Simulation summary

Task: estimate the r²SCAN+rVV10, harmonic result for the calcium copper germanide Ca3Cu4Ge4 (space group #71).
Answer: min. optical phonon freq. at Γ (DFT-r2SCAN, neg. if imag.) 61 cm⁻¹, r2SCAN frequency of the highest-lying Γ phonon before the LO-TO correction 263 cm⁻¹, lowest phonon frequency at cell-doubling wave vectors from r2SCAN (negative values denote imaginary modes) 34 cm⁻¹, r2SCAN imaginary soft-mode frequency (most negative value, 0 if none) 0 cm⁻¹, highest lattice vibrational frequency from the r2SCAN meta-GGA 263 cm⁻¹ and r²SCAN mean phonon frequency 156 cm⁻¹